First-principles data

I₄PbV (No. 12) by r²SCAN+U+rVV10 → theoretical smallest direct band-gap energy Eg,dir 2.45 eV, theoretical E_gap with SO coupling 1.86 eV
La₂O₆RhSr (No. 14) by r2SCAN → strontium electric field gradient (Vzz) 3.51 ×10²¹ V/m², asymmetry parameter of the electric field gradient at Sr 0.78, magnitude of the Sr quadrupole coupling constant 25.9 MHz, highest Sr NQR frequency 4.09 MHz, lanthanum electric field gradient (Vzz) -15.1 ×10²¹ V/m², asymmetry parameter of the electric field gradient at La 0.67